Relaxed structures from a DFT study of interstitial H in amorphous In2O3 (in cells of 150 atoms)

They can include metastable forms and reference structures, such as a clean host or a free molecule. Learned potentials proposed many of the starting structures, and made any amorphous part.

A periodic cell (HIn60O90, charge +1), relaxed in HSE06:
151
Lattice="12.582 0 0 0 12.582 0 0 0 12.582" pbc="T T T"
O 6.138 0.868 0.013
In 6.161 5.75 0.249
In 3.504 8.071 0.227
O 7.722 8.383 0.438
In 4.953 11.434 0.404
O 3.03 12.367 0.356
O 10.8 3.674 0.53
O 0.41 9.879 0.462
In 11.476 11.827 0.484
In 8.658 3.822 0.623
O 6.29 3.686 0.832
In 9.512 6.901 0.805
O 4.101 6.024 0.911
O 11.914 6.555 0.867
O 1.34 4.611 1.042
O 8.949 11.528 0.953
O 4.819 9.472 1.396
O 8.313 1.992 1.606
O 1.242 1.765 1.718
In 5.697 1.918 1.81
In 11.742 2.412 1.827
O 9.938 8.852 1.913
O 2.252 8.22 1.978
O 9.074 5.346 2.075
O 6.479 6.375 2.192
In 1.045 6.49 2.201
In 6.585 8.492 2.257
O 4.899 12.434 2.303
O 11.454 11.366 2.466
In 2.743 0.34 2.594
In 0.444 9.779 2.613
O 3.803 2.329 2.849
O 2.165 10.922 2.839
In 9.164 10.911 2.929
In 1.968 3.506 3.015
In 4.497 6.115 3.082
O 12.453 3.787 3.292
O 2.527 5.527 3.341
In 3.592 9.447 3.298
O 7.07 10.263 3.299
O 10.814 1.467 3.4
O 12.449 7.889 3.417
In 8.692 1.88 3.576
O 5.008 8.035 3.733
O 6.44 1.689 3.771
In 7.987 5.619 3.846
In 10.294 8.146 3.861
O 8.068 7.77 3.955
In 6.038 12.052 4.007
O 8.383 12.521 4.162
In 11.988 12.573 4.213
O 5.608 4.866 4.356
O 1.478 0.478 4.498
O 8.87 3.655 4.559
O 0.016 10.577 4.647
O 10.122 6.158 4.656
In 4.976 2.863 4.766
O 9.639 10.058 4.752
O 4.128 11.05 4.772
In 11.316 4.468 4.851
O 2.668 3.291 5.08
O 2.305 8.826 5.13
In 7.087 9.137 5.23
O 0.434 5.563 5.501
In 0.545 7.615 5.488
In 1.934 10.967 5.499
O 11.195 8.255 5.939
O 6.676 11.222 5.895
O 4.607 1.168 5.983
O 7.843 5.713 6.112
O 10.749 12.496 6.086
In 2.374 1.554 6.195
In 8.534 12.338 6.231
In 11.14 10.326 6.285
In 5.713 5.595 6.403
O 5.652 7.935 6.391
In 2.044 4.712 6.493
In 9.524 7.003 6.532
O 6.176 3.434 6.609
In 8.364 3.659 6.629
O 3.649 5.967 6.58
O 10.754 3.648 6.729
In 3.426 8.011 6.815
In 4.699 11.575 6.8
O 8.316 8.688 6.958
O 2.651 12.274 7.051
O 0.435 10.864 7.194
O 8.79 1.582 7.313
In 11.116 1.563 7.488
O 0.633 1.683 7.483
O 1.255 7.724 7.506
O 3.684 9.901 7.569
H 8.537 10.252 7.716
O 3.259 2.95 7.763
In 5.176 2.005 7.899
O 8.554 11.199 8.004
In 6.754 8.042 8.162
O 0.868 4.662 8.27
O 10.328 6.482 8.327
O 6.035 6.047 8.485
O 10.844 9.679 8.472
O 5.568 12.477 8.45
In 0.428 9.348 8.568
In 1.184 12.427 8.601
O 8.65 4.156 8.704
In 11.186 4.605 8.676
O 11.607 0.119 9.189
O 3.251 7.584 9.176
In 1.862 3.092 9.325
O 5.866 9.517 9.33
O 10.734 2.623 9.386
In 8.489 2.169 9.48
O 6.343 2.341 9.519
In 1.284 6.456 9.593
In 3.702 9.609 9.596
In 10.07 8.055 9.686
O 1.69 10.642 9.747
In 10.09 11.295 9.666
In 6.905 11.491 9.69
O 7.965 7.42 9.808
In 4.505 6.114 9.882
O 2.152 1.137 9.977
In 7.62 5.366 9.971
O 12.491 8.06 10.036
O 2.784 4.924 10.235
O 8.558 0.169 10.317
O 12.046 5.478 10.393
O 8.562 9.881 10.418
In 11.743 1.502 10.859
O 5.784 4.8 10.926
In 6.755 8.799 11.183
O 0.651 2.968 11.274
In 5.824 2.71 11.486
O 8.163 2.665 11.494
O 5.23 7.4 11.518
O 10.903 10.701 11.48
O 3.492 9.867 11.635
O 6.334 10.849 11.617
O 10.32 7.962 11.764
O 0.48 0.086 11.948
O 1.835 7.023 11.852
In 1.75 11.004 11.851
O 8.229 5.604 12.048
In 2.096 1.543 12.148
O 3.729 2.857 12.138
In 12.482 8.069 12.098
In 2.925 4.781 12.333
In 12.283 4.752 12.26
In 8.388 0.726 12.48
In 9.29 9.761 12.454
O 10.622 1.076 12.572

A periodic cell (HIn60O90, charge +1), relaxed in r2SCAN:
151
Lattice="12.582 0 0 0 12.582 0 0 0 12.582" pbc="T T T"
O 6.142 0.861 0.042
O 10.707 1.074 0.098
In 3.478 8.027 0.154
In 6.128 5.781 0.254
O 3.073 12.321 0.321
In 5.022 11.479 0.372
O 7.683 8.393 0.451
O 0.365 9.914 0.463
In 11.525 11.755 0.452
O 10.733 3.665 0.61
In 8.606 3.839 0.682
In 9.455 6.92 0.805
O 6.277 3.721 0.874
O 4.053 6.003 0.917
O 11.82 6.536 0.896
O 8.915 11.54 0.957
O 1.325 4.568 1.088
O 4.864 9.473 1.371
O 8.279 1.98 1.647
O 1.243 1.726 1.696
In 5.687 1.93 1.828
In 11.704 2.307 1.813
O 2.242 8.286 1.891
O 9.965 8.909 1.905
O 9.001 5.381 2.104
In 1.07 6.525 2.085
O 6.38 6.447 2.216
In 6.603 8.52 2.321
O 4.881 12.418 2.331
O 11.417 11.401 2.479
In 2.733 0.385 2.59
In 0.385 9.801 2.636
O 2.079 11.001 2.755
O 3.794 2.36 2.865
In 9.217 10.942 2.924
In 1.935 3.522 3.049
In 4.446 6.088 3.084
In 3.552 9.577 3.086
O 12.436 3.694 3.296
O 12.454 7.865 3.349
O 7.106 10.286 3.312
O 2.463 5.577 3.369
O 10.784 1.459 3.46
In 8.674 1.857 3.628
O 6.435 1.684 3.8
O 4.745 8.037 3.843
In 10.322 8.083 3.817
In 7.955 5.605 3.892
O 8.101 7.761 3.901
In 6.048 12.045 4.036
O 8.391 12.494 4.237
In 11.977 0.004 4.268
O 5.649 4.877 4.349
O 1.481 0.488 4.54
O 8.906 3.651 4.572
O 10.153 6.113 4.637
O 12.547 10.579 4.661
In 4.969 2.87 4.783
In 11.32 4.397 4.849
O 9.588 10.012 4.78
O 4.098 10.966 4.763
O 2.199 8.867 4.964
O 2.707 3.342 5.103
In 7.507 9.278 5.292
In 0.592 7.562 5.395
O 0.448 5.519 5.531
In 1.898 10.955 5.538
In 3.978 8.233 5.907
O 11.262 8.227 5.89
O 6.662 11.226 5.931
O 4.59 1.149 5.984
O 7.88 5.679 6.139
O 10.762 12.486 6.131
In 2.38 1.577 6.207
O 6.005 7.946 6.236
In 11.09 10.288 6.338
In 8.519 12.356 6.343
In 5.746 5.567 6.427
O 3.69 6.177 6.441
In 2.124 4.795 6.544
In 9.642 6.909 6.54
O 6.167 3.421 6.623
In 8.388 3.65 6.654
O 10.776 3.652 6.765
In 4.686 11.547 6.813
O 8.536 8.594 7.036
O 2.659 12.267 7.078
O 0.437 10.844 7.208
O 8.813 1.651 7.341
O 3.695 9.729 7.365
In 11.129 1.563 7.513
O 0.669 1.737 7.538
O 1.138 7.716 7.512
O 3.277 3.054 7.756
H 2.077 7.65 7.791
In 5.155 1.988 7.921
In 6.86 8.069 8.135
O 8.505 11.407 8.126
O 0.877 4.727 8.325
O 10.394 6.502 8.377
O 5.993 6.087 8.474
O 10.853 9.688 8.465
O 5.457 12.473 8.499
In 0.374 9.374 8.647
In 1.196 12.427 8.623
O 8.687 4.18 8.739
In 11.157 4.599 8.725
O 11.642 0.116 9.189
In 1.822 3.078 9.305
O 3.013 7.498 9.305
O 5.821 9.479 9.275
O 10.739 2.607 9.432
In 3.669 9.503 9.444
In 8.509 2.164 9.511
O 6.362 2.351 9.515
In 10.028 11.331 9.591
In 6.946 11.491 9.602
In 9.97 8.111 9.664
O 1.748 10.624 9.709
In 4.441 6.093 9.844
In 1.201 6.368 9.839
O 7.917 7.385 9.847
O 2.231 1.142 9.96
In 7.58 5.335 9.997
O 12.466 8.051 10.087
O 2.774 4.846 10.319
O 8.584 0.214 10.439
O 8.541 9.829 10.377
O 11.952 5.438 10.487
In 11.744 1.469 10.887
O 5.728 4.784 10.927
In 6.699 8.799 11.167
O 0.654 2.943 11.306
O 10.859 10.712 11.421
In 5.84 2.701 11.495
O 8.14 2.711 11.524
O 5.191 7.37 11.493
O 3.523 9.781 11.547
O 6.376 10.861 11.568
O 10.249 7.983 11.761
In 1.815 10.942 11.84
O 0.516 0.023 11.882
O 1.699 6.951 11.995
In 2.11 1.489 12.128
O 8.181 5.619 12.075
In 12.36 8.096 12.145
O 3.783 2.759 12.248
In 12.236 4.706 12.344
In 2.943 4.656 12.394
In 9.223 9.799 12.421
In 8.399 0.741 12.514

A periodic cell (HIn60O90, charge +1), relaxed in HSE06:
151
Lattice="12.582 0 0 0 12.582 0 0 0 12.582" pbc="T T T"
O 6.155 0.871 0.068
O 10.722 1.076 0.08
In 3.482 8.014 0.149
In 6.126 5.768 0.252
O 3.073 12.302 0.296
O 7.678 8.42 0.439
In 5.026 11.5 0.381
In 11.534 11.764 0.446
O 0.365 9.905 0.452
O 10.753 3.673 0.653
In 8.623 3.847 0.68
In 9.428 6.942 0.799
O 6.268 3.712 0.868
O 4.054 5.985 0.901
O 11.838 6.54 0.89
O 8.897 11.538 0.967
O 1.319 4.564 1.088
O 4.866 9.492 1.371
O 8.304 2.002 1.645
O 1.247 1.718 1.692
In 5.671 1.935 1.834
In 11.723 2.311 1.832
O 2.264 8.283 1.882
O 9.945 8.885 1.912
O 8.976 5.404 2.091
In 1.09 6.541 2.06
O 6.359 6.474 2.194
In 6.601 8.526 2.306
O 4.866 12.419 2.331
O 11.418 11.385 2.461
In 2.721 0.382 2.593
In 0.383 9.812 2.627
O 2.079 10.997 2.755
O 3.783 2.355 2.873
In 9.217 10.939 2.926
In 1.946 3.527 3.065
In 4.454 6.094 3.08
In 3.553 9.582 3.078
O 2.476 5.571 3.325
O 12.466 7.882 3.347
O 7.112 10.27 3.314
O 10.777 1.424 3.428
O 12.46 3.639 3.364
In 8.673 1.848 3.619
O 6.418 1.662 3.788
O 4.724 8.04 3.84
In 10.327 8.075 3.818
In 7.993 5.592 3.909
O 8.113 7.742 3.91
In 6.047 12.028 4.022
O 8.396 12.494 4.241
In 11.97 0.002 4.268
O 5.638 4.876 4.348
O 1.471 0.484 4.535
O 8.836 3.629 4.58
O 10.18 6.101 4.658
O 12.545 10.592 4.655
In 4.98 2.868 4.789
O 9.594 10.002 4.768
O 4.102 10.978 4.754
In 11.406 4.44 4.9
O 2.205 8.887 4.978
O 2.708 3.345 5.122
In 7.513 9.268 5.285
In 0.597 7.597 5.4
O 0.507 5.559 5.546
In 1.889 10.963 5.527
In 3.984 8.235 5.903
O 11.259 8.231 5.886
O 6.665 11.228 5.914
O 4.573 1.174 5.999
O 7.891 5.675 6.144
O 10.752 12.479 6.131
In 2.374 1.576 6.204
O 6.008 7.949 6.229
In 11.094 10.289 6.33
In 8.514 12.359 6.348
In 5.758 5.574 6.422
O 3.709 6.181 6.427
In 9.641 6.914 6.55
O 6.162 3.43 6.63
In 2.159 4.799 6.565
In 8.384 3.648 6.658
O 10.791 3.669 6.768
In 4.682 11.553 6.797
O 8.521 8.583 7.03
O 2.647 12.257 7.056
O 0.423 10.834 7.206
O 8.826 1.656 7.341
O 3.736 9.725 7.365
In 11.122 1.562 7.516
O 0.653 1.708 7.504
O 1.135 7.761 7.507
O 3.274 3.046 7.777
H 2.06 7.658 7.805
In 5.155 1.996 7.925
In 6.845 8.074 8.129
O 8.492 11.427 8.136
O 0.906 4.727 8.335
O 10.374 6.491 8.39
O 5.981 6.1 8.471
O 10.838 9.686 8.479
O 5.464 12.476 8.468
In 1.184 12.426 8.602
O 8.656 4.167 8.746
In 11.175 4.602 8.73
In 0.354 9.38 8.658
O 11.628 0.117 9.19
In 1.838 3.091 9.325
O 3.016 7.472 9.293
O 5.814 9.464 9.277
O 10.745 2.614 9.425
In 3.659 9.48 9.43
In 8.504 2.166 9.52
O 6.353 2.315 9.532
In 10.009 11.336 9.597
In 6.93 11.505 9.599
In 9.95 8.115 9.668
O 1.742 10.628 9.69
O 7.912 7.393 9.834
O 2.187 1.147 9.947
In 4.451 6.092 9.861
In 1.219 6.366 9.874
In 7.582 5.353 9.993
O 12.486 8.046 10.094
O 2.788 4.849 10.348
O 8.568 0.222 10.448
O 8.528 9.836 10.394
O 11.981 5.414 10.49
In 11.757 1.464 10.874
O 5.747 4.782 10.919
In 6.688 8.815 11.163
O 0.654 2.93 11.315
O 10.833 10.735 11.431
In 5.855 2.699 11.504
O 8.151 2.712 11.533
O 5.203 7.367 11.499
O 3.48 9.732 11.519
O 6.318 10.87 11.537
O 10.248 7.989 11.759
In 1.813 10.927 11.822
O 0.522 0.007 11.877
O 1.696 6.957 12.006
In 2.107 1.469 12.118
O 8.176 5.62 12.075
In 12.358 8.091 12.143
O 3.777 2.739 12.225
In 2.946 4.624 12.414
In 12.236 4.703 12.353
In 9.221 9.81 12.422
In 8.418 0.754 12.525

A periodic cell (HIn60O90, charge +1), relaxed in r2SCAN:
151
Lattice="12.582 0 0 0 12.582 0 0 0 12.582" pbc="T T T"
O 6.132 0.877 0.045
O 10.705 1.07 0.113
In 6.172 5.776 0.243
In 3.508 8.07 0.231
O 10.808 3.648 0.409
In 4.991 11.445 0.415
O 3.05 12.37 0.378
O 7.717 8.391 0.455
O 0.4 9.909 0.451
In 11.557 11.78 0.467
In 8.667 3.85 0.632
In 9.515 6.925 0.801
O 6.31 3.701 0.859
O 4.109 6.026 0.921
O 11.929 6.542 0.861
O 1.372 4.548 1.003
O 8.899 11.536 0.979
O 4.815 9.48 1.399
O 8.429 2.011 1.627
O 1.202 1.712 1.745
In 5.638 1.943 1.814
In 11.637 2.356 1.795
O 9.973 8.895 1.908
O 2.217 8.204 1.967
O 9.138 5.35 2.082
In 1.015 6.448 2.227
O 6.495 6.356 2.203
In 6.582 8.494 2.289
O 4.892 12.439 2.333
O 11.43 11.395 2.475
In 0.401 9.76 2.621
In 2.746 0.306 2.66
O 2.124 10.906 2.831
O 3.766 2.324 2.862
In 9.149 10.939 2.946
In 1.916 3.476 2.996
In 4.479 6.093 3.071
O 12.399 3.838 3.166
In 3.571 9.437 3.295
O 7.048 10.294 3.318
O 2.502 5.493 3.366
O 12.412 7.867 3.398
O 10.823 1.525 3.51
In 8.674 1.869 3.624
O 4.972 8.007 3.726
O 6.443 1.727 3.757
In 7.968 5.624 3.821
O 8.054 7.787 3.908
In 10.266 8.142 3.859
In 6.024 12.079 4.054
O 8.36 12.52 4.247
In 11.966 12.558 4.247
O 5.609 4.856 4.342
O 1.462 0.469 4.548
O 8.928 3.675 4.549
O 10.092 6.153 4.631
O 12.546 10.539 4.657
In 4.957 2.872 4.77
In 11.222 4.404 4.762
O 9.554 10.054 4.787
O 4.065 11.064 4.769
O 2.63 3.276 5.085
O 2.285 8.801 5.099
In 7.199 9.192 5.263
O 0.35 5.555 5.397
In 0.514 7.615 5.46
In 1.906 10.941 5.511
O 11.173 8.244 5.927
O 6.619 11.223 5.949
O 4.624 1.132 5.954
O 7.835 5.686 6.085
O 10.766 12.497 6.132
In 2.378 1.557 6.234
In 11.051 10.302 6.333
In 8.513 12.305 6.337
In 1.972 4.772 6.395
In 5.716 5.62 6.385
O 5.65 7.952 6.377
In 9.55 6.935 6.539
O 6.169 3.43 6.595
In 8.363 3.659 6.629
O 3.638 5.943 6.551
O 10.782 3.643 6.725
In 3.441 7.999 6.775
In 4.661 11.56 6.818
O 8.365 8.594 6.934
O 2.615 12.283 7.088
O 0.415 10.828 7.174
O 8.792 1.644 7.318
In 11.105 1.581 7.504
O 1.248 7.671 7.476
O 3.587 9.902 7.535
O 0.673 1.729 7.658
O 3.289 2.874 7.802
In 5.22 1.994 7.878
In 6.785 8.075 8.145
O 0.86 4.684 8.198
O 8.473 11.42 8.153
O 10.347 6.507 8.366
O 6.058 6.041 8.463
In 0.423 9.303 8.549
O 10.856 9.687 8.465
In 1.097 12.349 8.578
O 5.326 12.48 8.584
O 8.693 4.176 8.704
In 11.167 4.614 8.673
O 3.256 7.586 9.142
O 11.611 0.127 9.2
In 1.83 3.099 9.263
O 5.851 9.538 9.303
O 10.731 2.631 9.421
In 8.513 2.166 9.497
O 6.373 2.322 9.516
In 1.304 6.445 9.538
In 3.71 9.616 9.572
In 10.017 11.318 9.608
In 6.917 11.533 9.624
H 3.324 0.741 9.7
In 9.998 8.117 9.684
O 1.678 10.63 9.742
In 4.52 6.117 9.847
O 7.931 7.419 9.828
O 2.425 0.987 9.976
In 7.629 5.362 9.97
O 12.515 8.033 10.034
O 2.8 4.901 10.18
O 8.582 0.219 10.449
O 12.113 5.429 10.373
O 8.582 9.834 10.432
In 11.692 1.5 10.896
O 5.776 4.798 10.927
O 0.751 2.866 11.141
In 6.746 8.826 11.18
O 10.887 10.751 11.439
In 5.858 2.72 11.494
O 8.153 2.709 11.508
O 5.224 7.405 11.508
O 3.52 9.867 11.625
O 6.357 10.885 11.586
O 1.864 6.983 11.84
O 10.345 7.981 11.766
In 1.792 11.008 11.847
O 0.533 0.11 11.873
O 8.235 5.633 12.051
In 12.503 8.062 12.09
O 3.752 2.855 12.169
In 2.099 1.575 12.287
In 2.949 4.814 12.285
In 12.319 4.755 12.252
In 8.38 0.733 12.524
In 9.294 9.79 12.46

A periodic cell (HIn60O90, charge +1), relaxed in HSE06:
151
Lattice="12.582 0 0 0 12.582 0 0 0 12.582" pbc="T T T"
O 6.145 0.888 0.071
O 10.724 1.075 0.09
In 3.519 8.065 0.223
In 6.171 5.76 0.25
O 7.708 8.412 0.449
O 0.41 9.9 0.433
In 4.994 11.459 0.422
O 3.052 12.354 0.36
O 10.825 3.66 0.459
In 11.569 11.791 0.458
In 8.684 3.858 0.63
In 9.48 6.949 0.79
O 6.301 3.692 0.858
O 4.114 6.015 0.914
O 11.954 6.554 0.856
O 1.358 4.545 1.005
O 8.886 11.538 0.991
O 4.823 9.495 1.389
O 8.454 2.032 1.626
O 1.214 1.712 1.735
In 5.615 1.949 1.821
In 11.649 2.345 1.807
O 9.951 8.872 1.902
O 2.245 8.221 1.955
O 9.121 5.377 2.066
O 6.492 6.359 2.203
In 1.05 6.489 2.189
In 6.576 8.494 2.284
O 4.879 12.443 2.337
O 11.454 11.377 2.45
In 0.408 9.779 2.608
In 2.737 0.313 2.659
O 2.128 10.914 2.842
O 3.753 2.325 2.88
In 1.91 3.482 3.018
In 9.137 10.95 2.951
In 4.483 6.093 3.068
O 12.401 3.749 3.244
O 2.501 5.498 3.325
In 3.576 9.449 3.284
O 7.049 10.284 3.325
O 12.43 7.894 3.388
O 10.796 1.451 3.456
In 8.669 1.869 3.617
O 6.431 1.72 3.747
O 4.96 8.01 3.696
In 8.001 5.636 3.827
O 8.057 7.789 3.914
In 10.275 8.152 3.852
In 6.023 12.069 4.046
In 11.963 12.552 4.242
O 8.351 12.529 4.261
O 5.57 4.852 4.356
O 1.454 0.473 4.542
O 8.925 3.663 4.558
O 10.104 6.163 4.639
O 12.551 10.557 4.653
In 4.962 2.867 4.778
In 11.251 4.434 4.797
O 9.591 10.056 4.758
O 4.074 11.069 4.766
O 2.61 3.285 5.111
O 2.29 8.823 5.096
In 7.18 9.18 5.259
O 0.368 5.588 5.403
In 0.518 7.643 5.452
In 1.903 10.952 5.488
O 11.174 8.252 5.924
O 6.619 11.223 5.938
O 4.609 1.154 5.966
O 7.838 5.681 6.076
O 10.76 12.495 6.137
In 2.376 1.559 6.242
In 11.063 10.307 6.325
In 8.507 12.315 6.348
In 1.974 4.795 6.402
In 5.715 5.621 6.385
O 5.65 7.944 6.367
O 3.638 5.959 6.541
In 9.547 6.948 6.541
O 6.17 3.432 6.605
In 8.36 3.662 6.634
O 10.795 3.656 6.739
In 3.433 8.006 6.767
In 4.657 11.563 6.808
O 8.343 8.584 6.922
O 2.602 12.267 7.061
O 0.408 10.81 7.174
O 8.801 1.652 7.322
In 11.102 1.582 7.511
O 1.26 7.696 7.457
O 3.634 9.889 7.545
O 0.664 1.708 7.651
O 3.291 2.844 7.831
In 5.223 1.998 7.887
In 6.768 8.076 8.138
O 0.887 4.688 8.209
O 8.468 11.436 8.163
O 10.329 6.501 8.369
O 6.041 6.053 8.463
In 0.413 9.291 8.549
O 10.848 9.679 8.481
In 1.09 12.336 8.559
O 5.347 12.483 8.551
O 8.665 4.17 8.714
In 11.174 4.618 8.68
O 11.604 0.121 9.2
O 3.25 7.564 9.156
In 1.838 3.098 9.273
O 5.851 9.523 9.309
O 10.731 2.631 9.418
In 8.507 2.169 9.507
O 6.368 2.297 9.535
In 1.322 6.433 9.571
In 3.706 9.59 9.568
In 10.005 11.317 9.616
In 6.907 11.541 9.622
H 3.307 0.732 9.683
In 9.971 8.119 9.686
O 1.673 10.625 9.724
O 7.921 7.422 9.814
In 4.525 6.117 9.867
O 2.412 0.969 9.961
In 7.621 5.374 9.967
O 12.551 8.017 10.036
O 2.812 4.899 10.208
O 12.132 5.399 10.38
O 8.576 9.833 10.45
O 8.569 0.224 10.458
In 11.707 1.489 10.878
O 5.789 4.796 10.926
O 0.76 2.841 11.129
In 6.739 8.839 11.18
In 5.869 2.719 11.505
O 8.162 2.711 11.518
O 5.238 7.4 11.517
O 10.861 10.77 11.454
O 3.493 9.834 11.605
O 6.313 10.893 11.562
O 10.344 7.981 11.759
In 1.794 10.999 11.826
O 0.542 0.095 11.87
O 1.867 6.974 11.866
O 8.226 5.632 12.051
In 12.504 8.062 12.082
O 3.748 2.843 12.169
In 2.101 1.56 12.282
In 2.946 4.793 12.307
In 12.31 4.764 12.268
In 8.394 0.748 12.534
In 9.294 9.799 12.469

A periodic cell (HIn60O90, charge -1), relaxed in r2SCAN:
151
Lattice="12.582 0 0 0 12.582 0 0 0 12.582" pbc="T T T"
In 9.571 9.582 0.041
O 10.797 1.557 0.152
In 3.646 8.087 0.225
In 6.279 5.708 0.302
In 4.866 11.396 0.33
O 2.917 12.329 0.441
O 10.675 4.16 0.514
In 9.95 6.221 0.546
O 7.811 8.518 0.537
O 0.52 9.739 0.53
In 11.197 12.126 0.487
In 8.529 3.408 0.564
O 6.214 3.602 0.755
O 12.164 6.486 0.823
O 4.253 5.992 0.909
O 9.073 11.507 0.908
O 1.51 4.567 0.999
O 4.888 9.507 1.392
O 7.979 1.503 1.522
O 1.209 1.794 1.73
In 5.664 1.855 1.786
In 11.71 2.621 1.793
O 2.533 7.996 2.009
H 9.503 6.777 2.127
O 6.638 6.365 2.234
O 10.394 9.411 2.194
In 1.132 6.42 2.287
In 6.684 8.523 2.33
O 4.902 12.39 2.293
O 8.669 4.094 2.48
O 11.437 11.854 2.493
In 2.707 0.271 2.624
In 0.064 9.942 2.614
O 3.776 2.269 2.832
In 1.998 3.475 2.95
O 1.993 10.857 2.916
In 9.228 11.085 3.042
O 12.499 4.087 3.113
In 4.516 6.178 3.053
O 12.523 7.867 3.349
In 3.549 9.426 3.282
O 7.173 10.348 3.301
O 2.601 5.461 3.426
In 8.588 2.113 3.469
O 10.867 1.934 3.589
In 10.334 7.863 3.608
O 5.059 8.067 3.728
O 6.387 1.778 3.787
In 7.947 5.496 3.859
O 8.17 7.814 3.986
In 6.088 12.118 3.996
O 8.409 0.143 4.165
In 11.922 0.238 4.3
O 5.609 4.897 4.336
O 1.443 0.531 4.5
O 10.078 5.973 4.542
O 12.38 10.669 4.626
O 4.04 11.08 4.695
In 4.91 2.906 4.756
In 11.188 4.187 4.782
O 8.992 3.516 4.916
O 2.635 3.28 5.058
O 2.259 8.825 5.129
O 9.325 10.427 5.126
In 7.369 9.288 5.322
In 0.487 7.594 5.446
In 1.816 10.977 5.38
O 0.299 5.534 5.463
O 11.077 8.256 5.689
O 4.579 1.148 5.936
O 6.617 11.285 5.903
O 10.822 0.028 6.129
O 7.806 5.681 6.094
In 2.36 1.561 6.209
In 11.039 10.306 6.333
In 8.593 12.285 6.252
In 1.971 4.759 6.393
In 5.685 5.677 6.374
In 9.556 6.894 6.44
O 5.666 7.981 6.424
O 6.066 3.472 6.613
O 3.609 5.988 6.552
In 4.631 11.583 6.718
In 8.213 3.611 6.773
O 10.945 3.605 6.813
In 3.447 8.049 6.786
O 8.405 8.525 7.015
O 2.588 12.246 6.996
O 0.413 10.832 7.144
O 8.773 1.591 7.412
In 11.112 1.589 7.537
O 1.234 7.675 7.467
O 0.67 1.709 7.571
O 3.684 9.927 7.583
O 3.272 2.92 7.734
In 5.151 1.966 7.866
O 8.574 11.332 8.095
O 0.911 4.66 8.241
In 6.809 8.049 8.192
O 10.403 6.495 8.277
O 6.056 6.039 8.477
In 0.475 9.341 8.541
O 10.913 9.621 8.459
O 5.399 12.458 8.473
In 1.18 12.406 8.591
In 11.241 4.612 8.663
O 8.703 4.144 8.763
O 3.291 7.661 9.136
O 11.619 0.092 9.202
In 1.907 3.059 9.294
O 6.352 2.392 9.439
O 5.94 9.545 9.399
In 8.521 2.086 9.51
O 10.733 2.636 9.467
In 1.351 6.446 9.476
In 6.962 11.502 9.451
In 3.753 9.691 9.607
In 10.058 8.03 9.687
In 10.078 11.229 9.651
O 1.692 10.642 9.765
In 4.547 6.213 9.89
O 7.973 7.356 9.884
O 2.146 1.09 10.015
In 7.592 5.321 9.972
O 0.032 8.052 10.031
O 2.85 4.939 10.132
O 8.589 0.098 10.396
O 12.1 5.507 10.378
O 8.792 9.704 10.526
In 11.802 1.496 10.832
O 5.761 4.837 10.951
O 0.702 2.97 11.225
In 6.911 8.895 11.263
In 5.702 2.701 11.39
O 7.972 2.425 11.474
O 5.343 7.477 11.528
O 11.014 10.758 11.543
O 6.534 11.04 11.617
O 3.538 9.971 11.653
O 2.044 6.985 11.788
O 10.469 7.796 11.802
In 1.634 11.001 11.88
O 0.407 0.117 11.998
O 3.661 2.882 12.016
O 8.278 5.388 12.088
In 0.093 7.999 12.071
In 2.079 1.539 12.204
In 12.49 4.687 12.187
In 3.042 4.864 12.25
In 7.833 0.27 12.378
O 5.737 0.833 12.465
